Simulation summary

We ran r2SCAN on r2SCAN+rVV10 geometries on an O vacancy at the 180° domain boundary on the (010) plane in polar Pca2₁ HfO₂ (with the tetragonal pattern kept and the polar layers in register, at -2% biaxial strain across the polar axis, charge +2, defect at (0.25, 0.75, 0.25) of the non-polar parent's cell, 3-fold O site, one defect per 52 Å² of wall) (remark: not checked against measurements; the two domains differ here, though by symmetry they shouldn't; the periodic cell distorts the wall's potential step; uncorrected for its images' field, which can attract the wall) and found that its absolute energy difference between the two domains is 0.024 eV.

We ran LDA on r2SCAN+rVV10 geometries on substitutional silicon at the Hf site in the 180° polarization domain wall lying on (010) in Pca2_1 Hf₀.₅Zr₀.₅O₂ (with the tetragonal pattern kept and the polar layers in register, cations ordered in planes that alternate along c, at -2% biaxial strain across the polar axis, charge 0, defect at (0, 0, 0) of the non-polar parent's cell, one defect per 53 Å² of wall) (remark: not checked against measurements) and found that its absolute energy difference between the two domains is 0.011 eV.